compound & symmetry & system & method & remark & result \\
\hline
K2LaAg(BO3)2 & P21/c & - & DFT (r2SCAN) & - & magnetization M 0.00 μB/atom \\
paracostibite (CoSbS) & - & temperature: 900, bands: hse06, carriers: electrons, doping: 19 & perturbation theory (r2SCAN) & - & ε_inf specified in the AMSET settings 21.0 \\
SnCoY & #62 & double counting: fixed, bands: r2scan, kelvin: 600 & r2SCAN+DMFT at 600 K with a fixed double counting & with mostly assumed scattering & electronic thermal conductivity κe in the paramagnetic state at 600 K from DMFT 10.0 W/m·K \\
Re2TaB & #63 & neutral boron vacancy defect (v_B) & r2SCAN with the RPA's correction & - & RPA-corrected E_f(VX) for the most electronegative element X 2.78 eV \\
BiLuCl6 & #5 & - & DFT (r2SCAN) & - & average volume per atom 31.9 Å3/atom \\
Lu3Ca2N4 & #166 & spin-orbit: if heavy & the Boltzmann equation for a metal (r2SCAN, scaled by Ziman's formula, with PBEsol's spin-orbit correction) & - & Ziman resistivity ρe-ph at T = 77 K (r²SCAN plus SOC correction, if any) 0.67 μΩ-cm \\
Zn7(CN2)6(OH)F & #8 & - & r2SCAN+rVV10 & - & formation energy from the elements -0.38 eV per atom \\
Na6Zn5Mo11N22 & P3m1 & - & r2SCAN+rVV10 & - & reflectivity difference ΔR between polarisations at λ = 633 nm 12 points \\
BeTi3B5 & #63 & - & DFT (r2SCAN) & - & shear modulus of elasticity 241 GPa; elastic modulus (E) 539 GPa \\
RbAu & Fm-3m & temperature: 300, bands: hse06, carriers: holes, doping: 19 & r2SCAN's bands fitted to HSE06's (with spin-orbit coupling) & - & band-gap energy of the bands employed, from HSE06 with spin-orbit coupling (SOC) 2.52 eV \\
Tl2SeS & #127 & - & r2SCAN+rVV10 & - & formation energy from the elements -0.35 eV per atom \\
GaHg2AgTe4 & #82 & - & HSE06+D3 & - & formation energy from the elements -0.24 eV per atom \\
Si2CTe & P-421m & - & DFT (r2SCAN) & - & bulk modulus B 36 GPa \\
Al15La16SbO48 & #146 & - & DFT (r2SCAN) & - & formation energy from the elements -3.50 eV per atom \\
CuYPbSe3 & #62 & temperature: 300 & Boltzmann equation in PET-MAD, on a structure that the potential relaxed and DFT didn't & - & avg. phonon linewidth/frequency (300 K, BTE, ML potential) 13.02 % \\
SnIn3O6 & #148 & compare: mixture & DFT-PBEsol & - & GGA-PBEsol atomic volume 13.52 Å3/atom; formation energy calculated with the PBEsol functional -1.554 eV per atom \\